PBEsol ΔSCF on r2SCAN+rVV10 geometries run on bare GaAs(110), Ga atom (bonded to 3 C, and to As of the surface) of intact adsorbed GaEt3, coverage 0.74 per nm² (remark: its lab check passed, but had no case like this; at best metastable, as a reacted form is lower) finished: binding energy offset of the gallium 2p3/2 photoemission peak from the substrate's own peak = -0.90 eV
r2SCAN ΔSCF on r2SCAN+rVV10 geometries run on hydroxylated β-Ga2O3(010) (5.8 terminal OH/nm², 5.8 bridging OH/nm²), surface Ga atom (bonded to 5 O, and to Cl of the adsorbate; 1.8 Å below the adsorbate-free surface's top heavy atom) beside the adsorbed product of the step O-H* + AlCl3 → O-AlCl2* + HCl, coverage 0.73 per nm² (remark: its lab check passed, but had no case like this; the product may have lower forms) finished: binding energy offset of the gallium 2p3/2 photoemission peak from the substrate's own peak = 0.07 eV, initial-state contribution to the Ga 2p3/2 core-level shift relative to the substrate peak = -0.03 eV, final-state component of the Ga 2p3/2 CLS (referenced to the substrate line) = 0.10 eV
PBEsol ΔSCF on r2SCAN+rVV10 geometries run on bare Si0.5Ge0.5(100) in the p(2×2) buckled-dimer reconstruction, Ga atom (in C2H6Ga; bonded to 2 C, and to Ge of the surface) of reacted GaMe3 (split into C2H6Ga (on Ge) and CH3 (on Si)), coverage 0.82 per nm² (remark: not checked against measurements; one random arrangement of the alloy; other products may be lower) finished: Ga 2p3/2 core-level shift (CLS) from gallium coordinated to 3 C in an isolated GaMe3 molecule = -1.22 eV
r2SCAN ΔSCF on r2SCAN+rVV10 geometries run on bare (10-10) face of GaN, surface Ga atom (bonded to 3 N, and to Cl of the adsorbate; level with the adsorbate-free surface's top heavy atom; one of 2 alike) beside intact adsorbed HfCl4, coverage 1.01 per nm² (remark: its lab check passed, but had no case like this) finished: binding energy offset of the gallium 2p3/2 photoemission peak from the substrate's own peak = 0.41 eV, initial-state contribution to the Ga 2p3/2 core-level shift relative to the substrate peak = 0.31 eV, final-state component of the Ga 2p3/2 CLS (referenced to the substrate line) = 0.10 eV
PBEsol ΔSCF on r2SCAN+rVV10 geometries run on hydroxylated bixbyite In2O3(111), with 3.4 bridging OH per nm², Ga atom (in C4H10Ga; bonded to 2 C, and to 2 O of the surface) of the adsorbed product of the step O-H* + GaEt3 → O-GaEt2* + C2H6, coverage 0.56 per nm² (remark: not checked against measurements; the product may have lower forms) finished: ΔBE Ga 2p3/2 vs. isolated GaEt3 molecule (Ga bonded to 3 C) = -1.86 eV
PBEsol ΔSCF on r2SCAN+rVV10 geometries run on β-Si3N4(10-10) surface with 4.5 NH2 and 4.5 NH groups per nm², Ga atom (bonded to 3 C, and to N of the surface) of intact adsorbed GaMe3, coverage 0.76 per nm² (remark: not checked against measurements) finished: Ga 2p3/2 core-level shift (CLS) from gallium coordinated to 3 C in an isolated GaMe3 molecule = -2.77 eV
r2SCAN ΔSCF on r2SCAN+rVV10 geometries run on amorphous InGaZnO4 surface at a coverage of 6.9 OH per nm², surface Ga atom (bonded to 4 O, and to N of the adsorbate; 0.8 Å below the adsorbate-free surface's top heavy atom) beside intact adsorbed Hf(NEtMe)4, coverage 0.43 per nm² (remark: its lab check passed, but had no case like this; one small patch, and a learned potential made the glass; the surface is metastable, as it has a lower form; at best metastable, as a reacted form is lower) finished: binding energy offset of the gallium 2p3/2 photoemission peak from the substrate's own peak = 0.05 eV, initial-state contribution to the Ga 2p3/2 core-level shift relative to the substrate peak = -0.19 eV, final-state component of the Ga 2p3/2 CLS (referenced to the substrate line) = 0.24 eV
PBEsol ΔSCF on r2SCAN+rVV10 geometries run on hydroxylated wurtzite ZnO(10-10) with 3.0 terminal OH, 3.0 bridging OH and 3.0 H2O per nm², Ga atom (in C2H6Ga; bonded to 2 C, and to 2 O of the surface) of the adsorbed product of the step O-H* + GaMe3 → O-GaMe2* + CH4, coverage 0.75 per nm² (remark: not checked against measurements; the product may have lower forms) finished: Ga 2p3/2 core-level shift (CLS) from gallium coordinated to 3 C in an isolated GaMe3 molecule = -1.51 eV